With r²SCAN, we obtain for Ni₉CoTi₂ (P4/mmm) a titanium 3d density of states at the Fermi energy per eV per titanium atom of 0.27, a cobalt 3d density of states at the Fermi energy per eV per cobalt atom of 1.09 and a nickel 3d density of states at the Fermi energy per eV per nickel atom of 0.77.